Task: estimate the rev-vdW-DF2 result for CH2CH* → C2H2* + H* on Al/Sc-terminated Al3Sc(111).
Answer: C-H bond length in the transition state (breaking bond) 1.44 angstrom, modulus of the imaginary harmonic frequency of the transition structure on a rigid slab 846 cm^-1, net QTAIM charge on the adsorbate in the transition state -1.93 e and zero-point vibrational energy correction to the forward reaction barrier -0.12 eV

Q: What does rev-vdW-DF2//r2SCAN+rVV10 give for the reaction In* + F* + HNMe2(g) → In(NMe2)* + HF(g) at a top In atom (originally bonded to 6 F) on (01-12) surface of InF3 (1.17 nm² cell) (remark: not checked against measurements)?
A: The ΔE_uptake of the ligand is 0.18 eV.

Q: What does ωB97X-D3(BJ) give for gaseous CMe4⁺ (doublet, cation of: neopentane)?
A: The zero-point energy is 4.222 eV.

Q: What does ωB97M-V//ωB97X-D3(BJ) give for the gas-phase dissociation Fe(CO)4(SMe2)⁻ (in loosely held pieces) → Fe(CO)4⁻ + Me2S (remark: not checked against measurements; the double hybrid and the other functionals disagree)?
A: The energy of dissociation at 0 K is 0.27 eV.

Task: estimate the r2SCAN ΔSCF on r2SCAN+rVV10 geometries result for a surface Cu atom (bonded to 9 Cu, and to Br of the adsorbate; level with the adsorbate-free surface's top heavy atom; one of 3 alike) beside reacted HBr (split into Br (on Cu) and H (on Cu)) on bare Cu(111) (coverage 1.14 per nm²) (remark: other products may be lower).
Answer: BE(Cu 2p3/2) relative to the Fermi edge with single-line experimental calibration 932.61 eV, Cu 2p3/2 CLS relative to the substrate component -0.19 eV, initial-state term of ΔEB(Cu 2p3/2) relative to the substrate line -0.31 eV and final-state term of ΔEB(Cu 2p3/2) relative to the substrate peak 0.12 eV

Q: What does r2SCAN+SOC + Boltzmann transport give for LuNi2Si2 (I4/mmm) (remark: the same calculation in r2SCAN missed its lab check)?
A: The phonon-limited electron mean free path at 295 K along the a axis, calculated as ρλ divided by the phonon-limited resistivity is 5.51 nm, the EMFP at 295 K, ∥ c (ρλ product / phonon-limited resistivity) is 6.43 nm, the current-weighted electron mean free path along the a axis at 295 K is 6.58 nm and the c-axis electron mean free path at 295 K (current-weighted average) is 7.33 nm.

Task: estimate the r2SCAN + dilute-defect thermodynamics with r2SCAN vibrations result for Al vacancy in Al2Sc (Fd-3m) (remark: this method missed its lab check on diffusion in compounds).
Answer: log10 of the equilibrium defect site fraction (per lattice site) at 400 °C, on-stoichiometry -11.2, lg cd at thermal equilibrium, 400 °C, +0.2 at.% Al off stoichiometry, cd per lattice site -13.9 and lg cd at thermal equilibrium, 400 °C, +0.2 at.% Sc off stoichiometry, cd per lattice site -8.5

Task: estimate the r²SCAN result for an O atom (bonded to 3 Ga; to 4 Ga without the defect; 2.87 Å from the defect) at an O vacancy holding one H (charge -1; as H on metal; the missing O was bonded to 3 Ga; nearest metals Ga at 1.3 Å, Ga at 1.6 Å, Ga at 2.6 Å, Ga at 3.5 Å and Ga at 3.5 Å) in amorphous Ga2O3 (remark: such values missed their lab check; a learned potential made the glass; metals trap two of the electrons, and in HSE06 such forms are almost never as stable as charge +1).
Answer: ¹⁷O quadrupole coupling constant (C_Q) 4.83 MHz and asymmetry parameter η of the electric field gradient tensor 0.44

Q: What does r2SCAN-D4//ωB97X-D3(BJ) give for dissociative ionization of gaseous YCl3(OH2) into YCl2(OH2) + Cl⁺ + 2 e⁻ by electron impact (remark: not checked against measurements)?
A: The minimum energy thermochemically required for the reaction at 0 K is 18.59 eV.

Q: What does PBEsol give for an In interstitial (In_i) in 3C-SiC (in the lowest form on its migration path) (remark: not checked against measurements)?
A: The minimum principal component of the elastic dipole tensor, charge state +3, Fermi level at the valence band maximum (positive for expansion) is 21.7 eV, the intermediate principal value of the elastic dipole tensor (positive = expansive) for charge state +3, Fermi level at the VBM is 27.0 eV and the largest principal value of the elastic dipole tensor in charge state +3 with the Fermi level at the VBM (positive for lattice expansion) is 28.9 eV.

Task: estimate the ωB97X-D3(BJ) result for gaseous ReI3⁺ (quartet, cation of: rhenium triiodide).
Answer: harmonic frequency 1 of 6 (lowest to highest) 33 cm^-1, harmonic frequency 2 of 6 (lowest to highest) 55 cm^-1, harmonic frequency 3 of 6 (lowest to highest) 55 cm^-1, harmonic frequency 4 of 6 (lowest to highest) 214 cm^-1, harmonic frequency 5 of 6 (lowest to highest) 292 cm^-1 and harmonic frequency 6 of 6 (lowest to highest) 292 cm^-1

Q: What does PBEsol give for Ta_5 on clean tetragonal W2N(001) (β-Mo2N structure) (unreacted with the surface) (remark: the same calculation in r2SCAN+rVV10 missed its lab check; rests on an intact structure that is metastable against reacting with the surface; the surface is metastable, as it has a lower form)?
A: The energy of the heaped or upright form less the flat-lying form is 0.29 eV.

Q: What does transition-state theory on HSE06-D3(BJ)//r2SCAN+rVV10 give for the reaction [C2H3O2]* + Ta(NMe2)5 → NMe2* + [C2H3O2]Ta(NMe2)4 (Ta(NMe2)5 = pentakis(dimethylamido)tantalum) at a full inhibitor layer of acetic acid (bound by AcOH + OH* → C2H3O2* + H2O; 0.7 per nm²) on methylated amorphous SiO2 (a model of SiOCH), with 2.8 Si-CH3 and 1.4 OH per nm² (1.45 nm² cell, gas at 10 Pa) (remark: not checked against measurements; one patch of a glass that a learned potential made; the slab may have a lower form; with estimated vibrations)?
A: The base-10 logarithm of the unimolecular rate constant from the adsorbed state in s⁻¹ at 250 °C is -7.8.

Task: estimate the HSE06 on r2SCAN geometries result for an In atom (bonded to 5 O at 2.10 to 2.19 Å) in amorphous indium gallium zinc oxide with an atomic ratio of In:Ga:Zn = 10:1:1 (defect-free, quenched sample 3) (remark: such values missed their lab check, which had only other elements; a learned potential made the glass).
Answer: ¹¹⁵In nuclear quadrupole coupling constant (C_Q) 92 MHz

Task: estimate the PBEsol ΔSCF on r2SCAN+rVV10 geometries result for an O atom (in C2HF3O2; bonded to H and C) of reacted CF3COOH (inserted into a surface Si-Si bond) on Si(100)-(2×1), with one Cl on each dimer atom (coverage 0.85 per nm²) (remark: other products may be lower).
Answer: O 1s core-level binding energy (CLBE, from the surface's pre-adsorption vacuum level, aligned to one measured peak) 538.65 eV

Q: What does rev-vdW-DF2 + harmonic transition-state theory give for inward H diffusion at Ru(10-10) (1.4 H atoms/nm², from its most stable site on the surface to that up to 2.15 Å deep, no tunneling)?
A: The log₁₀ rate constant (s⁻¹) at 200 °C is -0.4, the log₁₀ rate constant (s⁻¹) at 300 °C is 1.9 and the log₁₀ rate constant (s⁻¹) at 400 °C is 3.5.